1. F impurity at the Σ9 (114)[11̄0] symmetric tilt grain boundary in face-centered cubic Rh, 1.23 nm² per solute atom: r2SCAN meta-GGA (remark: not checked against measurements; the host has moments that may be an artifact; the fracture surfaces are metastable) surface binding energy of the solute relative to a substitutional site in bulk Rh, negative for binding, for the site inherited from the cleaved boundary -3.82 eV